tetragonal Au5Ag (P4/mmm), Pt_Ag, substitution level 1/4
functional: r2SCAN meta-GGA
lattice constant a: 2.924 Å
lattice constant c: 12.21 Å
mean distance from the doped site to its 12 nearest neighbours: 2.884 Å
change in volume per atom: -0.535 %

hexagonal Ta2NbN3 (P6_3/mmc)
functional: r2SCAN meta-GGA
lattice constant a: 2.911 Å
lattice constant c: 17.62 Å

trigonal La2AgIn3 (P3m1)
functional: r2SCAN meta-GGA
lattice constant a: 4.917 Å
lattice constant c: 7.982 Å
density: 7.254 g/cm³
mean distance to the nearest neighbour: 3.037 Å
shortest distance between two atoms: 2.880 Å

CaF2-type PtAl2, Ag_Al, substitution level 1/16
functional: r2SCAN meta-GGA
lattice constant a: 5.924 Å
mean distance from the doped site to its 4 nearest neighbours: 2.665 Å
change in volume per atom: 0.990 %

MgZrAl, thin (10-10)-oriented layer, with a thickness of about 14 Å, orientation given in the ordered crystal's own axes
functional: DFT (PBEsol)
lattice constant a: 3.284 Å
lattice constant b: 7.855 Å
mean distance to the nearest neighbour: 2.838 Å
height between the outermost atoms: 11.79 Å

keatite (SiO2) (P43212), As substituting for Si (site 1 of 2), 1 in 12
functional: HSE06 hybrid DFT
lattice constant a: 7.398 Å
lattice constant c: 9.181 Å
mean distance from the doped site to its 4 nearest neighbours: 1.790 Å
change in volume per atom: -1.781 %

IrRhNiAl3 (P3m1), Zn substituting for Al (next to 3 Ir, 2 Ni and 3 Rh), 1 in 18
functional: r2SCAN meta-GGA
lattice constant a: 4.179 Å
lattice constant c: 5.126 Å
mean distance from the doped site to its 8 nearest neighbours: 2.586 Å
change in volume per atom: -0.039 %

Hf6CN (P-31c), Cl substituting for C, 16.7% Cl
functional: r2SCAN meta-GGA
lattice constant a: 5.623 Å
lattice constant c: 10.50 Å
mean distance from the doped site to its 6 nearest neighbours: 2.451 Å
change in volume per atom: 1.185 %

α-SnO, Sb_Sn, 12.5% Sb-doped
functional: r²SCAN+D3(BJ)
lattice constant a: 3.777 Å
lattice constant c: 4.639 Å
mean distance from the doped site to its 4 nearest neighbours: 2.108 Å
change in volume per atom: -3.905 %

rhombohedral Rb2SrSe2O8 (R-3m)
functional: HSE06 hybrid DFT
lattice constant a: 5.822 Å
lattice constant c: 22.10 Å
density: 4.181 g/cm³
mean distance to the nearest neighbour: 1.888 Å
mean distance from Rb to its 10 nearest neighbours: 3.042 Å

rhombohedral LaAg2Zn (R-3m)
functional: r2SCAN meta-GGA
lattice constant a: 4.620 Å
lattice constant c: 14.69 Å

cubic PdAl (P2_13), Sn_Pd, substitution level 1/32
functional: r2SCAN meta-GGA
lattice constant a: 4.884 Å
mean distance from the doped site to its 13 nearest neighbours: 2.881 Å
change in volume per atom: 1.178 %

V2Ir9Zn (P4/mmm), Ga substituting for Zn, 1 in 4
functional: r2SCAN meta-GGA
lattice constant a: 3.819 Å
lattice constant c: 11.46 Å
mean distance from the doped site to its 12 nearest neighbours: 2.733 Å
change in volume per atom: 0.086 %

Sc4GeTe4 (C2/m), I substituting for Te (4-fold site), 1 in 24
functional: r2SCAN meta-GGA
lattice constant a: 13.68 Å
lattice constant b: 4.075 Å
lattice constant c: 10.09 Å
mean distance from the doped site to its 4 nearest neighbours: 3.037 Å
change in volume per atom: -0.014 %

monoclinic Ga2Al4AsSb5 (C2), Ge_Sb (site 2 of 5), substitution level 1/15
functional: r2SCAN meta-GGA
lattice constant a: 6.062 Å
lattice constant b: 18.16 Å
lattice constant c: 6.061 Å
mean distance from the doped site to its 4 nearest neighbours: 2.487 Å
change in volume per atom: -1.157 %

monoclinic Zr4Pd4SnGeSi2 (Pm)
functional: HSE06 hybrid DFT
lattice constant a: 7.526 Å
lattice constant b: 4.342 Å
lattice constant c: 7.532 Å
density: 7.429 g/cm³
mean distance to the nearest neighbour: 2.615 Å
mean distance from Pd to its 8 nearest neighbours: 2.661 Å